Computed values

Q: What does GFN1-xTB (tight binding) give for ordered Hf0.2Ti0.8N (space group I4/m) (-4.5% (100) biaxial strain, out-of-plane dimension fixed)?
A: The elastic strain energy is 66.90 meV per atom and the direction-averaged in-plane stress σ_ip (positive for tension) is -30.63 GPa.

Task: estimate the DFT-PBEsol result for ZrW3TiC5 (space group R3m) (+2.4% (0001) biaxial strain) (remark: doubtful).
Answer: elastic strain energy 19.39 meV per atom

Task: estimate the PET-OMat-S (machine-learned potential) result for CaSrTi2O6 (space group Pmm2) (-0.5% biaxial strain in the (001) plane).
Answer: elastic strain energy 0.340 meV per atom and direction-averaged in-plane stress σ_ip (positive for tension) -0.830 GPa

Q: What does PET-OMat-S (machine-learned potential) give for RuCo2Ni2Si10 (space group R3m) (+3% uniaxial strain along [1-100], other dimensions held)?
A: The elastic strain energy is 7.301 meV per atom and the uniaxial tensile stress (negative in compression) is 5.680 GPa.

Task: estimate the WC result for AlN (uniaxial strain ∥ [11-20]: +3.6%).
Answer: elastic strain energy 12.46 meV per atom and uniaxial tensile stress (negative in compression) 10.33 GPa

Q: What does GFN1-xTB (tight binding) give for α-Bi2Se3 (+1.6% (0001) biaxial strain)?
A: The elastic strain energy is 3.051 meV per atom and the direction-averaged in-plane stress σ_ip (positive for tension) is 1.167 GPa.

Task: estimate the PET-MAD-S 1.6 (machine-learned potential) result for ordered ZnS0.625Se0.375 (space group P3m1) (-1% (0001) biaxial strain).
Answer: elastic strain energy 1.869 meV per atom and direction-averaged in-plane stress σ_ip (positive for tension) -1.461 GPa

Q: What does PET-OMAD-S (machine-learned potential) give for SnSi3CGe3 (space group Pmm2) (-2.4% (001) biaxial strain)?
A: The elastic strain energy is 9.910 meV per atom and the direction-averaged in-plane stress σ_ip (positive for tension) is -3.499 GPa.